Computed values

Formula	Symmetry	Theory	Drude plasma frequency [eV]	√⟨v_F²⟩ [×10⁵ m/s]	Interconnect figure of merit ρλ [×10⁻¹⁶ Ω m²]	Minimum plasma frequency [eV]	Maximum plasma energy ħω_p [eV]	Resistivity–mean free path product along the best axis [×10⁻¹⁶ Ω m²]
NaAg3Cl6	Cmmm	r2SCAN+rVV10	1.26	2.14	71.8	0.83	1.66	40.7
Zr2MoGa	P4/mmm	DFT-r2SCAN	4.06	4.55	14.3	3.15	4.44	11.9
CaLa2Pd4Ge3	P-4m2	DFT-r2SCAN	3.55	4.25	17.3	2.86	3.85	14.4
ordered Y2PSe0.5S0.5	P2/m	DFT-r2SCAN	4.58	7.51	18.4	4.09	4.91	16.3